Simulation summary

At the PBE level, Zr5CaBa4O15 (Cmmm, orthorhombic) (remark: doubtful) shows a hole mass (harmonic mean over directions) of 1.343 m_e. According to PBEsol, VZrCa2O6 (P4/mmm, tetragonal) (remark: doubtful) has a net magnetic moment of 0.07 μB per atom.